Within DFT-r2SCAN, the (010) Mo2Cr surface (#63) is found to have a ΔE_O* (r2SCAN) of -2.13 eV, a ΔE_C* (r2SCAN) of 1.01 eV and an E_ads(C) − E_ads(O) (r2SCAN) of 3.14 eV.